Calculated properties

TlBiCl4 (010) surface (space group Cmmm), 10.1 Å film by DFT-PBEsol => ionisation energy 6.55 eV
Sr2GaTaO6 (strontium gallium tantalate) (space group I4/m) by HSE03 => calculated direct gap Eg,dir 5.429 eV
TiNiSi2 (space group Pmm2), In substituting for Si (site 1 of 2), 1 in 16 by DFT-PBE => unit-cell edge length a 3.757 Å, lattice parameter b 3.935 Å, unit-cell parameter c 3.576 Å, average of the 12 shortest interatomic distances from the doping site 2.807 Å, change in average atomic volume 2.797 %
L10 AuCu (110) surface (space group P4/mmm), 12.0 Å film by DFT-r2SCAN => E_vac − EF 4.88 eV